Crystal & Space group & Case & Method & Remark & Result \\
\hline
Sc5Ga3N8 & #10 & substitutional tin impurity at the gallium site (site 2 of 2), 1 of 6 replaced & DFT-r2SCAN & - & unit-cell edge length a 5.403 angstrom; unit-cell parameter b 6.267 angstrom; unit-cell parameter c 5.440 angstrom; mean dopant–neighbour distance over the 6 closest atoms 2.200 angstrom; ΔV/V (per-atom volumes) 1.520 % \\
MgB4 & #62 & substitutional zinc impurity at the boron site (5-fold site), 1 of 32 replaced & DFT-r2SCAN & - & unit-cell edge length a 5.542 angstrom; unit-cell parameter b 4.476 angstrom; unit-cell parameter c 7.427 angstrom; mean dopant–neighbour distance over the 5 closest atoms 2.026 angstrom; ΔV/V (per-atom volumes) 3.666 % \\
Ca2Rh4InGa3 & #21 & substitutional barium impurity at the calcium site, 1 of 6 replaced & DFT-r2SCAN & - & unit-cell edge length a 6.141 angstrom; unit-cell parameter b 6.146 angstrom; unit-cell parameter c 10.16 angstrom; mean dopant–neighbour distance over the 17 closest atoms 3.383 angstrom; ΔV/V (per-atom volumes) 1.733 % \\
FeSi2 & #64 & substitutional sodium impurity at the silicon site (site 1 of 2), 1 of 16 replaced & DFT-PBEsol & - & unit-cell edge length a 9.951 angstrom; unit-cell parameter b 7.780 angstrom; unit-cell parameter c 7.781 angstrom; mean dopant–neighbour distance over the 9 closest atoms 2.542 angstrom; ΔV/V (per-atom volumes) 3.127 % \\
Hf6PtBi & #200 & substitutional palladium impurity at the platinum site, 1 of 4 replaced & DFT-r2SCAN & - & unit-cell edge length a 5.507 angstrom; mean dopant–neighbour distance over the 12 closest atoms 3.077 angstrom; ΔV/V (per-atom volumes) 0.265 % \\
VSn3S4Te4 & P3m1 & P substituting for S (site 4 of 4), 1 in 12 & rVV10 & - & unit-cell edge length a 3.826 angstrom; unit-cell parameter c 25.31 angstrom; mean dopant–neighbour distance over the 3 closest atoms 2.655 angstrom; ΔV/V (per-atom volumes) -1.043 % \\
Ba2FeTaO6 & #123 & - & DFT-r2SCAN & not the ground state & unit-cell edge length a 4.029 angstrom; unit-cell parameter c 8.303 angstrom \\
VNi2Zn & #123 & substitutional aluminum impurity at the zinc site, 1 of 8 replaced & DFT-r2SCAN & - & unit-cell edge length a 2.571 angstrom; unit-cell parameter c 7.015 angstrom; mean dopant–neighbour distance over the 12 closest atoms 2.532 angstrom; ΔV/V (per-atom volumes) 0.085 % \\
VCr & #74 & - & DFT-r2SCAN & - & unit-cell edge length a 2.893 angstrom; unit-cell parameter b 4.022 angstrom; unit-cell parameter c 8.359 angstrom; D_calc 7.030 g/cm^3; average nearest-neighbor distance 2.467 angstrom; shortest interatomic contact 2.455 angstrom \\
WMoSTe3 & P3m1 & Br substituting for S (next to 3 Mo), 1 in 6 & r2SCAN+rVV10 & - & unit-cell edge length a 3.455 angstrom; unit-cell parameter c 27.65 angstrom; mean dopant–neighbour distance over the 3 closest atoms 2.689 angstrom; ΔV/V (per-atom volumes) 0.958 % \\
SrGd2O4 & Fd-3m & Y substituting for Sr, 1 in 4 & DFT-PBEsol & - & unit-cell edge length a 9.798 angstrom; mean dopant–neighbour distance over the 4 closest atoms 2.187 angstrom; ΔV/V (per-atom volumes) -1.225 % \\
Ca4PdO6 & #167 & substitutional lanthanum impurity at the calcium site (6-fold site), 1 of 16 replaced & DFT-r2SCAN & - & unit-cell edge length a 9.322 angstrom; unit-cell parameter c 11.29 angstrom; mean dopant–neighbour distance over the 6 closest atoms 2.392 angstrom; ΔV/V (per-atom volumes) 1.872 % \\
SrAu2ZnGa & I-4m2 & In substituting for Ga, 1 in 5 & DFT-r2SCAN & - & unit-cell edge length a 4.385 angstrom; unit-cell parameter c 11.38 angstrom; mean dopant–neighbour distance over the 4 closest atoms 2.751 angstrom; ΔV/V (per-atom volumes) 1.479 % \\
URh2B2C & #139 & - & DFT-PBEsol & - & unit-cell edge length a 3.723 angstrom; unit-cell parameter c 10.27 angstrom \\
LiH3O2 & #12 & substitutional fluorine impurity at the oxygen site (3-fold site), 1 of 16 replaced & r2SCAN+D3(BJ) & - & unit-cell edge length a 7.706 angstrom; unit-cell parameter b 8.219 angstrom; unit-cell parameter c 3.169 angstrom; mean distance between the dopant and the closest atom 1.765 angstrom; ΔV/V (per-atom volumes) 6.832 % \\
RbKBrI & #123 & - & DFT-PBEsol & - & unit-cell edge length a 4.892 angstrom; unit-cell parameter c 7.034 angstrom \\
Y2S2Se & #71 & - & DFT-r2SCAN & - & unit-cell edge length a 4.035 angstrom; unit-cell parameter b 5.381 angstrom; unit-cell parameter c 12.74 angstrom \\
Pd7SnSb2 & #69 & substitutional cadmium impurity at the antimony site, 1 of 6 replaced & DFT-r2SCAN & - & unit-cell edge length a 5.692 angstrom; unit-cell parameter b 5.695 angstrom; unit-cell parameter c 22.09 angstrom; mean dopant–neighbour distance over the 8 closest atoms 2.747 angstrom; ΔV/V (per-atom volumes) -0.178 % \\
Tm & - & (001) film, ≈8-Å-thick layer & DFT-PBEsol & doubtful & unit-cell edge length a 3.545 angstrom; average nearest-neighbor distance 3.545 angstrom; thickness t measured between outermost atomic centres 5.030 angstrom \\
CrIr2Rh & #40 & substitutional ruthenium impurity at the rhodium site, 1 of 8 replaced & DFT-r2SCAN & doubtful & unit-cell edge length a 4.306 angstrom; unit-cell parameter b 9.384 angstrom; unit-cell parameter c 5.409 angstrom; mean dopant–neighbour distance over the 12 closest atoms 2.675 angstrom; ΔV/V (per-atom volumes) 0.005 % \\
sanmartinite (ZnWO4) & - & substitutional sodium impurity at the tungsten site, 1 of 4 replaced & DFT-HSE06 & - & unit-cell edge length a 4.808 angstrom; unit-cell parameter b 5.898 angstrom; unit-cell parameter c 5.069 angstrom; mean dopant–neighbour distance over the 6 closest atoms 2.324 angstrom; ΔV/V (per-atom volumes) 8.471 % \\
rock-salt ZnO & Fm-3m & Ca substituting for Zn, 1 in 27 & DFT-r2SCAN & - & unit-cell edge length a 4.287 angstrom; mean dopant–neighbour distance over the 6 closest atoms 2.252 angstrom; ΔV/V (per-atom volumes) 1.397 % \\
CaPtPdGa2 & #119 & substitutional tin impurity at the gallium site, 1 of 10 replaced & DFT-r2SCAN & - & unit-cell edge length a 4.253 angstrom; unit-cell parameter c 10.54 angstrom; mean dopant–neighbour distance over the 5 closest atoms 2.650 angstrom; ΔV/V (per-atom volumes) 2.303 % \\
YGa6Al & #123 & - & DFT-r2SCAN & - & unit-cell edge length a 6.122 angstrom; unit-cell parameter c 3.925 angstrom \\